DFT results

crystal & space group & functional & remark & energy of mixing ΔE$_{mix}$ (reference states: CdZnSe$_2$ and HgZnSe$_2$, both in space group R3m) [meV atom⁻¹] \\
\hline
CdHgZn$_2$Se$_4$ & Pm, no. 6 & PBEsol+U & doubtful: it includes the strain energy of another functional's geometry & 0.287 \\